First-principles data

According to optB88-vdW, Ag$_3$CaSi$_2$ (space group Cmmm) has a formation energy of -0.09 eV/atom.
At the SevenNet-l3i5 (machine-learned potential) level, Ti6WMoC4 (space group R3m) shows a formation energy of -0.61 eV/atom.
According to MS0, Pt3Cu2 (space group P-3m1) has a formation energy of -0.14 eV/atom.
According to DFT-PBEsol, Sc$_4$C$_2$SbAs (space group P-6m2) has a formation energy of -0.86 eV/atom.